Simulation summary

| Formula | Symmetry | Case | Method | Result |
|---|---|---|---|---|
| TiSn2S6 | C2/m, No. 12 | - | PBE+D3(BJ) | lattice parameter along the a axis 13.14 Å; unit-cell parameter b 3.572 Å; cell length c 8.374 Å; ρ 4.145 g/cm3; mean nearest-neighbor separation 2.500 Å; ∠(a, c) of the conventional cell 103.1 ° |
| Li4RhH4 | I4/m, No. 87 | (001) facet, 6.1 Å film | DFT (LDA) | surface energy per unit area 0.92 J m-2 |
| In2AgAu5O4 | Pm, No. 6 | - | PW91 | density of electronic states g(E) within roughly 0.4 eV on either side of the Fermi level 0.181 states/eV per atom |
| NiNbO4 | P2/c, No. 13 | (001) facet, 9.9 Å film | DFT-HSE06 | maximum local spin moment 0.918 μ_B |